First-principles data

According to DFT (PBEsol), 2H-CuYO2 (P63/mmc, No. 194) (-1.6% uniaxial deformation along [0001]) has an energy relative to the unstrained cell of 2.614 meV/atom and a uniaxial stress, positive in tension of -3.436 GPa.
At the DFT (r2SCAN) level, zinc-blende AlAs (F-43m) (-1% biaxial strain in the (111) plane) shows an energy relative to the unstrained cell of 2.537 meV/atom and a mean in-plane stress, positive in tension of -1.797 GPa.
According to DFT-LDA, LaAlSeS (Pm) (-1.6% biaxial strain in the (001) plane) has an energy relative to the unstrained cell of 5.069 meV/atom and a mean in-plane stress, positive in tension of -2.269 GPa.
At the DFT (PBEsol) level, Si (Ia-3) (-1% biaxial strain in the (001) plane) shows an energy relative to the unstrained cell of 2.099 meV/atom and a mean in-plane stress, positive in tension of -1.932 GPa.
At the DFT-LDA level, pyrite-type SiN2 (biaxially strained by +2.4% in the (001) plane) shows an energy relative to the unstrained cell of 20.14 meV/atom and a mean in-plane stress, positive in tension of 18.26 GPa.
According to CHGNet 0.3.0 (machine-learned potential), MAX-phase niobium gallium carbide (biaxially strained by +1.6% in the (10-10) plane) has an energy relative to the unstrained cell of 2.166 meV/atom and a mean in-plane stress, positive in tension of 1.527 GPa.
According to rVV10, PdSe2 (P21/c) (+2% biaxial strain in the (001) plane, other dimensions held) has an energy relative to the unstrained cell of 5.620 meV/atom and a mean in-plane stress, positive in tension of 1.929 GPa.
At the mBEEF level, CdMgO2 (R-3m, No. 166) (biaxially strained by +1% in the (0001) plane) shows an energy relative to the unstrained cell of 1.792 meV/atom and a mean in-plane stress, positive in tension of 2.762 GPa.
At the optB88-vdW level, SiCN2 (Pmn21) (+3% biaxial strain in the (001) plane) shows an energy relative to the unstrained cell of 21.88 meV/atom and a mean in-plane stress, positive in tension of 11.31 GPa.
At the DFT (r2SCAN) level, stannite-type SnCdCu2Te4 (+0.8% uniaxial deformation along [001]) shows an energy relative to the unstrained cell of 0.210 meV/atom and a uniaxial stress, positive in tension of 0.287 GPa.
At the DFT-LDA level, PZT 50/50 (Cm, No. 8) (biaxially strained by -1.5% in the (010) plane) shows an energy relative to the unstrained cell of 4.635 meV/atom and a mean in-plane stress, positive in tension of -3.844 GPa.
According to DFT (r2SCAN), ZnMgTe2 (Pmc21, No. 26) (biaxially strained by -1.2% in the (100) plane) has an energy relative to the unstrained cell of 2.123 meV/atom and a mean in-plane stress, positive in tension of -0.906 GPa.